First-principles data

r²SCAN+rVV10 predicts that a parallel bilayer of Sb2Te3 midway between AbCaB CaBcA and AbCaB AbCaB stacking (anion positions in capital letters, lowest atomic plane first) (remark: not checked against measurements) has an energy relative to AbCaB CaBcA stacking of 39.02 meV per unit cell and an interlayer distance between facing atomic planes of 3.263 Å.